Calculated properties

Formula; Space group; System; Functional; Remark; Result
AgAlY(11-20); No. 187; 4.6 Å slab; HSE06; doubtful: it includes the strain energy of another functional's geometry; surface energy 1.31 J m⁻²
AgGa2LiS4; No. 82; -; GGA-PBEsol; -; "directional harmonic mean hole mass ⟨1/mh*⟩⁻¹ 0.665 m₀; Hill shear modulus 22.34 GPa; Hill-averaged Young's modulus 59.35 GPa; second-order elastic constant C11 77.67 GPa; second-order elastic constant C12 46.09 GPa; second-order elastic constant C13 49.40 GPa"
Ac2SiBr2; P-3m1; sheet, 2 layers; r²SCAN+D3(BJ); -; ionization energy 4.74 eV
BiFeO6Pb2(010); No. 12; 5.7 Å slab; GGA-PBEsol; not the ground state; calculated Eg 0.75 eV
Bi2GeSe5Sn; No. 8; -; rSCAN; -; electron band mass 0.17 m₀
Y2NiGe6; Pm; -; r²SCAN+SOC; -; density of electronic states g(E) within roughly 0.4 eV on either side of the Fermi level 0.254 states/eV per atom
MoS6Te4W4; No. 8; -; r²SCAN+D3(BJ)-ATM; -; calculated Eg 0.97 eV
FeZn6; No. 225; Ni dopant on a Fe site, 1 in every 4 substituted; OFR2; doubtful: it includes the strain energy of another functional's geometry; energy of substitution -0.10 eV
Cl6CrCsV(11-20); No. 149; 9.3 Å slab; r²SCAN; -; surface energy 0.31 J m⁻²
AlFe3(100); No. 139; 6.0 Å slab; r²SCAN; -; net spin moment 1.88 μ_B/atom
Al5Cu2Ir2Ni(010); No. 38; 4.2 Å slab; HSE06; doubtful: it includes the strain energy of another functional's geometry; surface energy 1.63 J m⁻²
AuLaOS; No. 4; N dopant on an O site (site 2 of 2), 1 in every 8 substituted; HSE06; doubtful: a missing or small moment may come from starting with too little spin, or none; "calculated largest gap near EF 3.030 eV; calculated gap between the highest occupied and lowest unoccupied levels 0.000 eV"
BLaNRh; No. 129; -; HSE06; -; calculated Eg 0.00 eV
BIn2LaRu2; No. 123; P dopant on a B site, 1 in every 4 substituted; GGA-PBEsol; -; density of electronic states g(E) within roughly 0.4 eV on either side of the Fermi level 0.483 states/eV per atom
Ir2TaZr; No. 123; neutral Zr-on-Ta antisite, simulation box of 32 atoms; HSE06; -; density of electronic states g(E) within roughly 0.4 eV on either side of the Fermi level 0.540 states/eV per atom
BaNaNb2O6; No. 123; -; r²SCAN; -; "lattice parameter along the a axis 5.692 Å; lattice constant c 4.037 Å; ρ 5.613 g cm⁻³; mean NN distance 2.180 Å; mean nearest-neighbour (NN) distance of sodium for a coordination number of 12 2.854 Å"
ordered In0.5Ga0.5As; No. 121; Pb dopant on a Ga site (site 2 of 2), doped with 25% lead; r²SCAN; -; "lattice parameter along the a axis 6.017 Å; lattice constant c 23.82 Å; mean dopant-site bond length (CN = 4) 2.787 Å; relative change in mean atomic volume 5.670 %"
Ag5Al4; No. 139; neutral vacant Al site, simulation box of 27 atoms; GGA-PBEsol; -; density of electronic states g(E) within roughly 0.4 eV on either side of the Fermi level 0.319 states/eV per atom
RbLiCdS2; I-4m2; -; DD-RSH-CAM; -; "calculated largest gap near EF 3.911 eV; calculated gap between the highest occupied and lowest unoccupied levels 3.911 eV"
N4Nb2TiZr(11-20); No. 156; 6.0 Å slab; GGA-PBEsol; -; calculated Eg 0.00 eV
InS3Sc; No. 36; isolated sheet, layer count 1; HISS; -; "calculated Eg (direct) 3.650 eV; directional harmonic mean hole mass ⟨1/mh*⟩⁻¹ 0.419 m₀"
ordered Hg0.5Zn0.5S; No. 6; -; HSE03; -; "calculated largest gap near EF 1.188 eV; calculated gap between the highest occupied and lowest unoccupied levels 1.188 eV"
Ag2Co4NbTi; No. 115; W dopant on a Nb site, 1 in every 4 substituted; r²SCAN; doubtful; "density of electronic states g(E) within roughly 0.4 eV on either side of the Fermi level 0.690 states/eV per atom; degree of spin polarisation around EF -15.99 %; total spin magnetic moment of the cell 4.167 Bohr magnetons; maximum spin magnetic moment on a single atom 1.415 Bohr magnetons"
La2MgO6Zr(010); No. 14; 11.5 Å slab; r²SCAN; -; calculated Eg (direct) 4.046 eV